Crystal  Symmetry  Theory  Remark  Result
rhombohedral As1 B1 In1 P1  R3m, rhombohedral  DFT-PBE  -  heat of formation 0.29 eV/atom
FeIr3Ni2  P3m1  RPBE  -  mean density of states in a window of roughly ±0.2 eV centred on EF 1.602 states/eV per atom
dhcp aluminum  -  DFT-PBEsol  -  lowest zone-center optical phonon frequency (negative if imaginary) 84.58 1/cm
SrCaNCl  R3m  DFT (r2SCAN)  doubtful: it includes the strain energy of another functional's geometry  heat of formation -1.74 eV/atom